Calculated properties

According to r2SCAN+rVV10, an Sc adatom on suspended graphene containing a divacancy (DV) (adsorbed state, 70-atom supercell of the sheet) has a work function (on the atom's side) of 3.75 eV.